crystal, case, theory, remark, result
Ga2O3 in the amorphous phase, "O atom (bonded to 3 Ga; 3.70 Å from the defect) at interstitial H (charge +1; as a hydroxyl; nearest metals Ga at 2.4 Å, Ga at 2.5 Å, Ga at 2.8 Å, Ga at 3.3 Å and Ga at 3.3 Å)", LAK on r2SCAN geometries, such values missed their lab check; a learned potential made the glass; includes a lasting rearrangement of the glass, quadrupole coupling C_Q of ¹⁷O 4.72 MHz
low-density a-InGaZnO4 model with ρ = 5.24 g·cm⁻³, "O atom (bonded to 2 In, 1 Ga and 1 Zn; 3.42 Å from the defect) at interstitial H (charge -1; as a hydroxyl; nearest metals Zn at 2.4 Å, In at 2.6 Å, In at 3.0 Å, Ga at 3.2 Å and Ga at 3.2 Å)", r²SCAN, "such values missed their lab check; a learned potential made the glass; metals trap two of the electrons, and in HSE06 such forms are almost never as stable as charge +1; includes a lasting rearrangement of the glass", quadrupole coupling C_Q of ¹⁷O -3.41 MHz; field-gradient asymmetry η 0.65
Ga-Zn-O in the amorphous phase (Ga:Zn at. ratio 1:2), "O atom (bonded to 1 Ga and 3 Zn; 3.79 Å from the defect) at interstitial H (charge -1; as H on metal; nearest metals Ga at 1.6 Å, Zn at 1.8 Å, Zn at 2.8 Å, Ga at 2.9 Å and Ga at 2.9 Å)", r²SCAN, such values missed their lab check; a learned potential made the glass; usually not the lowest form at this charge, quadrupole coupling C_Q of ¹⁷O -2.31 MHz; field-gradient asymmetry η 0.81
amorphous phase of In-Ga-Zn-O with 2:2:1 cation stoichiometry, "O atom (bonded to 1 In and 2 Ga; 3.85 Å from the defect) at interstitial H (charge +1; as a hydroxyl; nearest metals Ga at 2.2 Å, Ga at 2.5 Å, Ga at 2.7 Å, In at 2.8 Å and Ga at 3.3 Å)", LAK on r2SCAN geometries, such values missed their lab check; a learned potential made the glass, quadrupole coupling C_Q of ¹⁷O 4.96 MHz
amorphous In-Zn oxide (In:Zn = 1:1), "O atom (bonded to 3 In and 1 Zn; 2.61 Å from the defect) at an O vacancy holding two H (charge 0; as two H on metals; the missing O was bonded to 3 In and 1 Zn; nearest metals Zn at 1.9 Å, In at 2.1 Å, In at 2.2 Å, In at 2.7 Å and Zn at 3.2 Å)", r²SCAN, such values missed their lab check; a learned potential made the glass, quadrupole coupling C_Q of ¹⁷O 2.65 MHz; field-gradient asymmetry η 0.59
amorphous phase of In-Ga-Zn-O with 1:1:2 cation stoichiometry, "O atom (bonded to 2 In and 2 Zn at 1.94 to 2.14 Å), sample 3, generated by quenching, no defect introduced", LAK on r2SCAN geometries, such values missed their lab check; a learned potential made the glass, quadrupole coupling C_Q of ¹⁷O 2.52 MHz
amorphous In-Ga-Zn oxide (In:Ga:Zn = 2:3:1), "O atom (bonded to 2 In, 1 Ga and 1 Zn; 2.88 Å from the defect) at interstitial H (charge -1; as a hydroxyl; nearest metals Ga at 2.4 Å, In at 2.6 Å, Ga at 2.6 Å, In at 3.0 Å and Zn at 3.1 Å)", r²SCAN, "such values missed their lab check; a learned potential made the glass; metals trap two of the electrons, and in HSE06 such forms are almost never as stable as charge +1", quadrupole coupling C_Q of ¹⁷O 2.27 MHz; field-gradient asymmetry η 0.68
amorphous phase of In-Ga-Zn-O with 4:2:3 cation stoichiometry, "O atom (bonded to 2 Ga and 1 Zn at 1.84 to 2.03 Å), sample 5, generated by quenching, no defect introduced", r2SCAN with semicore states, such values missed their lab check; a learned potential made the glass, quadrupole coupling C_Q of ¹⁷O 3.48 MHz
amorphous In-Ga-Zn oxide (In:Ga:Zn = 3:1:2), "O atom (bonded to 2 In and 1 Zn; 3.08 Å from the defect) at interstitial H (charge -1; as H on metal; nearest metals In at 1.7 Å, Ga at 1.9 Å, Zn at 2.9 Å, Ga at 3.0 Å and Ga at 3.2 Å)", LAK on r2SCAN geometries, such values missed their lab check; a learned potential made the glass; usually not the lowest form at this charge, quadrupole coupling C_Q of ¹⁷O 3.95 MHz
amorphous phase of In-Ga-Zn-O with 1:2:1 cation stoichiometry, "O atom (bonded to 3 Ga at 1.84 to 1.88 Å), sample 4, generated by quenching, no defect introduced", HSE06 on r2SCAN geometries, such values missed their lab check; a learned potential made the glass, quadrupole coupling C_Q of ¹⁷O 6.01 MHz
amorphous phase of In-Ga-Zn-O with 4:1:1 cation stoichiometry, "O atom (bonded to 2 In and 1 Zn at 1.96 to 2.07 Å), sample 2, generated by quenching, no defect introduced", r2SCAN with semicore states, such values missed their lab check; a learned potential made the glass, quadrupole coupling C_Q of ¹⁷O 5.41 MHz
amorphous phase of In-Ga-Zn-O with 2:1:2 cation stoichiometry, "O atom (bonded to 2 In, 1 Ga and 1 Zn at 1.86 to 2.20 Å), sample 2, generated by quenching, no defect introduced", LAK on r2SCAN geometries, such values missed their lab check; a learned potential made the glass, quadrupole coupling C_Q of ¹⁷O -2.23 MHz
amorphous phase of In-Ga-Zn-O with 5:1:6 cation stoichiometry, "O atom (bonded to 2 In and 2 Zn at 2.04 to 2.20 Å), sample 2, generated by quenching, no defect introduced", r²SCAN, "such values missed their lab check; a learned potential made the glass; the sign means little, as η is near 1", quadrupole coupling C_Q of ¹⁷O -3.87 MHz; field-gradient asymmetry η 0.91
Ga-Zn-O in the amorphous phase (Ga:Zn at. ratio 1:1), "O atom (bonded to 1 Ga and 3 Zn; to 1 Ga and 2 Zn without the defect; 3.22 Å from the defect) at an O vacancy holding two H (charge +2; as one H on metal and a hydroxyl; the missing O was bonded to 2 Ga and 2 Zn; nearest metals Ga at 1.8 Å, Zn at 2.6 Å, Zn at 2.9 Å, Ga at 3.0 Å and Zn at 3.1 Å)", LAK on r2SCAN geometries, "such values missed their lab check; a learned potential made the glass; the sign means little, as η is near 1", quadrupole coupling C_Q of ¹⁷O -2.70 MHz
amorphous phase of In-Ga-Zn-O with 10:1:1 cation stoichiometry, "O atom (bonded to 4 In; 2.60 Å from the defect) at interstitial H (charge -1; as H on metal; nearest metals In at 1.8 Å, In at 1.8 Å, In at 3.2 Å, In at 3.3 Å and In at 3.5 Å)", r²SCAN, such values missed their lab check; a learned potential made the glass; usually not the lowest form at this charge; includes a lasting rearrangement of the glass, quadrupole coupling C_Q of ¹⁷O 2.60 MHz; field-gradient asymmetry η 0.44
amorphous In-Ga-Zn oxide (In:Ga:Zn = 5:1:3), "O atom (bonded to 2 In and 1 Ga; 3.45 Å from the defect) at interstitial H (charge +1; as a hydroxyl; nearest metals Zn at 2.4 Å, In at 2.5 Å, In at 2.8 Å, In at 3.0 Å and In at 3.1 Å)", r²SCAN, such values missed their lab check; a learned potential made the glass, quadrupole coupling C_Q of ¹⁷O 5.72 MHz; field-gradient asymmetry η 0.28